We ran DFT-r2SCAN on AuPd₁₅Mn₄ in P4/mmm, #123 and found that its Fermi-level DOS including spin-orbit effects is 0.85 per eV per atom. When AgTeSe in R3m, #160 is calculated with r2SCAN+rVV10, the Fermi-level DOS including spin-orbit effects is 0.45 per eV per atom. We ran DFT-r2SCAN on HfZr2Rh in P4/mmm and found that its Fermi-level DOS including spin-orbit effects is 1.02 per eV per atom and its cohesive energy per atom with spin-orbit coupling (SOC) is 6.03 eV/atom. We ran DFT-r2SCAN on Ag₂PtSc₈ in C2/m, #12 and found that its Fermi-level DOS including spin-orbit effects is 0.45 per eV per atom. When Hf₅GaS₈ in C2/m, #12 is calculated with DFT-r2SCAN, the Fermi-level DOS including spin-orbit effects is 0.52 per eV per atom. We ran DFT-r2SCAN on AuWNb₁₄ in Cmmm, #65 and found that its Fermi-level DOS including spin-orbit effects is 0.91 per eV per atom. When Sc₄SbSe₂S in P2/m, #10 is calculated with DFT-r2SCAN, the Fermi-level DOS including spin-orbit effects is 0.50 per eV per atom. We ran DFT-r2SCAN on BaNiIrAs2 in I-4m2 and found that its Fermi-level DOS including spin-orbit effects is 0.65 per eV per atom. We ran DFT-r2SCAN on Cu₅Pt₄Ge in P1̄, #2 and found that its Fermi-level DOS including spin-orbit effects is 0.30 per eV per atom. We ran DFT-r2SCAN on Sc6BiAs2S3 in C2/m and found that its Fermi-level DOS including spin-orbit effects is 0.40 per eV per atom. When Au₂CuSc₃ in P4/mmm, #123 is calculated with DFT-r2SCAN, the Fermi-level DOS including spin-orbit effects is 0.64 per eV per atom. When CuUAsN in P4/nmm, #129 is calculated with DFT-r2SCAN, the Fermi-level DOS including spin-orbit effects is 0.42 per eV per atom. When Sn₂Pd₇Sr₃ in R3̄m, #166 is calculated with DFT-r2SCAN, the Fermi-level DOS including spin-orbit effects is 0.41 per eV per atom. We ran DFT-r2SCAN on CaCoAuP in P4/nmm and found that its Fermi-level DOS including spin-orbit effects is 0.50 per eV per atom. We ran r2SCAN+rVV10 on Au₄Sr₃As₂ in C2/m, #12 and found that its Fermi-level DOS including spin-orbit effects is 0.20 per eV per atom. We ran DFT-r2SCAN on AlRu₅Hf₂B₂ in P4/mbm, #127 and found that its Fermi-level DOS including spin-orbit effects is 0.55 per eV per atom and its cohesive energy per atom with spin-orbit coupling (SOC) is 6.61 eV/atom. When BiGa in P4/nmm, #129 is calculated with r2SCAN+rVV10, the Fermi-level DOS including spin-orbit effects is 0.36 per eV per atom. We ran DFT-r2SCAN on Cu14AuGe in Amm2 and found that its Fermi-level DOS including spin-orbit effects is 0.33 per eV per atom. We ran DFT-r2SCAN on MnW₃Ta₄ in P4/mmm, #123 and found that its Fermi-level DOS including spin-orbit effects is 0.49 per eV per atom and its cohesive energy per atom with spin-orbit coupling (SOC) is 7.09 eV/atom. When BiSc₆As₃P₂ in C2/m, #12 is calculated with DFT-r2SCAN, the Fermi-level DOS including spin-orbit effects is 0.13 per eV per atom. When Pt₄PdY in F4̄3m, #216 is calculated with DFT-r2SCAN, the Fermi-level DOS including spin-orbit effects is 0.52 per eV per atom. When Au₂MnMg in P4/mmm, #123 is calculated with DFT-r2SCAN, the Fermi-level DOS including spin-orbit effects is 0.29 per eV per atom. We ran DFT-r2SCAN on Ba2Pd2Sn in Fdd2 and found that its Fermi-level DOS including spin-orbit effects is 0.07 per eV per atom. When Au₂Pd₈Mn in C2/m, #12 is calculated with DFT-r2SCAN, the Fermi-level DOS including spin-orbit effects is 0.86 per eV per atom. When OsRuEuP₂ in I4̄m2, #119 is calculated with DFT-r2SCAN, the Fermi-level DOS including spin-orbit effects is 0.51 per eV per atom. We ran DFT-r2SCAN on TiV6W in Amm2 and found that its Fermi-level DOS including spin-orbit effects is 1.21 per eV per atom and its cohesive energy per atom with spin-orbit coupling (SOC) is 5.00 eV/atom. When La₄Te₇ in P4̄2m, #111 is calculated with r2SCAN+rVV10, the Fermi-level DOS including spin-orbit effects is 0.15 per eV per atom. When Ti₈Si₂Sb in C2/m, #12 is calculated with DFT-r2SCAN, the Fermi-level DOS including spin-orbit effects is 0.62 per eV per atom. We ran DFT-r2SCAN on Fe₃VTa₂ in P6₃/mmc, #194 and found that its Fermi-level DOS including spin-orbit effects is 0.59 per eV per atom and its cohesive energy per atom with spin-orbit coupling (SOC) is 5.72 eV/atom. When Ir₅Ru in Cmmm, #65 is calculated with DFT-r2SCAN, the Fermi-level DOS including spin-orbit effects is 0.79 per eV per atom and the cohesive energy per atom with spin-orbit coupling (SOC) is 6.39 eV/atom. We ran DFT-r2SCAN on Ir₂Rh₄La₉ in P3̄c1, #165 and found that its Fermi-level DOS including spin-orbit effects is 0.50 per eV per atom and its cohesive energy per atom with spin-orbit coupling (SOC) is 5.25 eV/atom. We ran DFT-r2SCAN on Sn₄Ga₂Ba₃ in C2/m, #12 and found that its Fermi-level DOS including spin-orbit effects is 0.13 per eV per atom.